[r2SCAN] Sn2Si3C2Ge3 [I-4m2], (100) surface, 7.5 Å film: average DOS within approximately ±0.2 eV of the Fermi level = 0.259 states/eV per atom
[PET-OMat-S (machine-learned potential)] tetragonal YPtAu₂ [I4̄m2], neutral Y antisite on the Au site (YAu) (site 2 of 2), 36-atom cell, from the pure elements: E_f = -0.32 eV
[PBEsol] BaLaZn2Si2 [P-3m1]: average volume per atom = 23.7 Å3/atom
[PBEsol] HfNb2WC4 [Cm]: E_form = -0.56 eV/atom
[LDA] orthorhombic BaMg₂Au [Cmcm], (001) slab, 16.8 Å film: work function φ = 3.34 eV
[PBEsol] rhombohedral Ba₃Ru₂O₈ [R3̄m] (remark: doubtful: the average over energy may be far from the value at the Fermi level itself, and can even change the other way): average DOS within approximately ±0.4 eV of the Fermi level = 0.526 states/eV per atom
[HSE06] rhombohedral Au₂CuIn₂Sn [R3m], neutral Cu antisite on the Au site (CuAu) (next to 1 Cu, 4 In and 3 Sn), 24-atom cell: average DOS within approximately ±0.4 eV of the Fermi level = 0.302 states/eV per atom
[PBEsol] hexagonal LiSrP [P6̄m2]: average volume per atom = 21.8 Å3/atom
[HSE12] trigonal RbKZn₂P₂ [P3̄m1], (112̄0) slab, 8.1 Å film (remark: doubtful: it includes the strain energy of another functional's geometry): γ_surf = 0.49 J/m^2
[MS0] CrB-type molybdenum monoboride, Au replacing Mo (AuMo), 12.5% Au: average DOS within approximately ±0.4 eV of the Fermi level = 0.396 states/eV per atom
[AM05] monoclinic Sr₄Cu₁₅AgAs₈ [Cm]: average DOS within approximately ±0.4 eV of the Fermi level = 0.256 states/eV per atom
[PBEsol] monoclinic Pb₄SSe₂Te [C2/m], (001) slab, 21.3 Å film: ionisation energy = 5.12 eV
[r2SCAN] orthorhombic Cu₇Zn₂Ga₂ [Imm2], (010) slab, 5.4 Å film: work function φ = 4.44 eV
[PBEsol] MgPd2Cu [C2/m]: lattice parameter along the a axis = 5.872 Å, b lattice parameter = 5.875 Å, lattice parameter c = 7.131 Å
[PBEsol] rhombohedral Sc₄Pd₂NiZn [R3̄m], neutral Sc antisite on the Zn site (ScZn), 32-atom cell: average DOS within approximately ±0.4 eV of the Fermi level = 0.876 states/eV per atom
[r²SCAN+SOC] monoclinic Ti₂Nb₄N₃ [Cm], Hf replacing Nb (HfNb) (site 3 of 3), 1 in 12: average DOS within approximately ±0.4 eV of the Fermi level = 0.408 states/eV per atom
[r²SCAN+rVV10] tetragonal Li₂Cu₂TiS₄ [I4̄2m], neutral S vacancy (VS), 36-atom cell, from the pure elements: E_f = 4.28 eV
[r2SCAN] cubic neptunium(IV) oxide (NpO₂) [Fm3̄m], Y replacing Np (YNp), 1 in 8: net spin magnetic moment per cell = 20 μB, largest local magnetic moment (spin contribution) = 2.580 μB
[r2SCAN] orthorhombic LiH₂AsOF₆ [Imma], neutral F vacancy (VF) (site 1 of 2), 44-atom cell, from the pure elements: E_f = 4.20 eV
[PBEsol] Ge₂SnF₈, neutral F vacancy (VF) (site 1 of 3) in a sheet, 33-atom cell, from the pure elements: E_f = 4.05 eV
[vdW-DF] LuScV2O8 [I-4] (remark: doubtful): average electron effective mass = 2.16 m0
[MACE-MPA-0 (machine-learned potential)] monoclinic Ba₃In₂BiSb₃ [Cm]: transverse elastic wave velocity in the polycrystal = 1.393 km/s, Debye temperature from elastic constants = 138.2 K
[PBEsol] monoclinic K₂H₂FeOF₅ [C2/c], neutral F vacancy (VF) (site 3 of 3), 44-atom cell: net spin magnetic moment per cell = 19 μB, largest local magnetic moment (spin contribution) = 3.920 μB
[HSE06] rhombohedral MgGd₃O [R3̄m], Ca replacing Mg (CaMg), 1 in 6: largest local magnetic moment (spin contribution) = 7.178 μB
[r²SCAN+SOC] tetragonal ScPt₂Si₂ [P4/nmm], (100) slab, 5.8 Å film: work function φ = 4.56 eV
[PBEsol] trigonal KMgSbCl₆ [P312]: average volume per atom = 29.4 Å3/atom
[r2SCAN] tetragonal BaPdSi₃ [I4mm], Sb replacing Si (SbSi) (5-fold site), 1 in 15: lattice parameter along the a axis = 4.463 Å, lattice parameter c = 10.27 Å, average distance from the impurity site to the 5 nearest atoms = 2.830 Å, change in average atomic volume = 2.517 %
[r2SCAN] rhombohedral MgHfSn₂ [R3̄m], (101̄0) slab, 8.6 Å film: average DOS within approximately ±0.2 eV of the Fermi level = 0.392 states/eV per atom
[SG4] tetragonal Hf₄ZrC₅ [I4/m] (remark: doubtful: it includes the strain energy of another functional's geometry): E_form = -1.00 eV/atom
[r²SCAN+D3(BJ)] Hf4SSeTe6 [Pm], neutral O interstitial, 24-atom cell, from the pure elements (remark: doubtful): E_f = -4.10 eV
[PET-OMat-S (machine-learned potential)] tetragonal ZrPd₃ [I4/mmm]: lowest zone-center optical phonon frequency (negative if imaginary) = 125.7 1/cm
[PBEsol] orthorhombic YNiGe₂ [Cmcm]: average volume per atom = 17.2 Å3/atom